Calculated properties

When gallium on the silicon site in CaLa2Si2 [P4/mbm] (substituted fraction x = 1/12) is calculated with DFT-HSE06, the average DOS within approximately ±0.4 eV of the Fermi level is 0.391 states/eV per atom. We ran r²SCAN+SOC on tin on the aluminum site in NiAs-type AlAs (substituted fraction x = 1/18) and found that its average DOS within approximately ±0.4 eV of the Fermi level is 0.149 states/eV per atom. When antimony on the tantalum site (site 1 of 3) in TaSe2 [P-6m2] (substituted fraction x = 1/12) is calculated with HSE06+D3(BJ), the average DOS within approximately ±0.4 eV of the Fermi level is 0.508 states/eV per atom. When Hf4ZnGa [P4/mcc] is calculated with TASK, the average DOS within approximately ±0.4 eV of the Fermi level is 0.907 states/eV per atom. When In5GaS8 [I-4] is calculated with DFT-PBEsol, the average DOS within approximately ±0.4 eV of the Fermi level is 0.242 states/eV per atom. When a neutral vacancy on the copper sublattice (site 1 of 4) in Cu9ZnGa2 [P4/mmm] (48 atoms/cell) is calculated with DFT-PBEsol, the average DOS within approximately ±0.4 eV of the Fermi level is 0.292 states/eV per atom. We ran GFN1-xTB (tight binding) on MoWSe6 [Amm2] and found that its average DOS within approximately ±0.4 eV of the Fermi level is 0.394 states/eV per atom, its maximum zone-centre phonon frequency ω_max of the modelled cell is 395.0 1/cm and its enthalpy of mixing ΔH_mix from the Cmcm end members MoSe3 and WSe3 is -5.547 meV atom⁻¹. We ran mBEEF on lead on the niobium site (4-fold site) in Nb5Si3 [Fmmm] (substituted fraction x = 1/20) and found that its average DOS within approximately ±0.4 eV of the Fermi level is 0.439 states/eV per atom. When Co substituting for Ga in V2GaC [P63/mmc] (1 in 8) is calculated with DFT-r2SCAN, the average DOS within approximately ±0.4 eV of the Fermi level is 0.564 states/eV per atom, the spin polarisation near the Fermi level is -2.66 %, the total spin moment per cell is 1.702 μB and the largest atomic spin magnetic moment is 1.932 μB. When Pt3Ag2 [R-3m] is calculated with r²SCAN+D3(BJ)+SOC, the average DOS within approximately ±0.4 eV of the Fermi level is 0.723 states/eV per atom. We ran DFT-HSE06 on a neutral platinum-on-thorium antisite in ThPtIn [P-62m] (27 atoms/cell) and found that its average DOS within approximately ±0.4 eV of the Fermi level is 0.442 states/eV per atom. We ran HSE06+D3(BJ) on TiMo3S2Se6 [Cm] and found that its average DOS within approximately ±0.4 eV of the Fermi level is 0.161 states/eV per atom. When a neutral vacancy on the nickel sublattice (4-fold site) in ScNi6P4 [P-6m2] (33 atoms/cell) is calculated with DFT (LDA), the average DOS within approximately ±0.4 eV of the Fermi level is 0.553 states/eV per atom. When sulfur on the oxygen site (site 2 of 3) in BaSrRhO3 [C2/m] (substituted fraction x = 1/18) is calculated with vdW-DF2, the average DOS within approximately ±0.4 eV of the Fermi level is 0.438 states/eV per atom. We ran DFT-PBEsol on Zr4Co7Ge6 [Im-3m] and found that its average DOS within approximately ±0.4 eV of the Fermi level is 0.558 states/eV per atom. When platinum on the calcium site in CaCuO2 [P4/mmm] (substituted fraction x = 1/8) is calculated with MS2, the average DOS within approximately ±0.4 eV of the Fermi level is 0.262 states/eV per atom.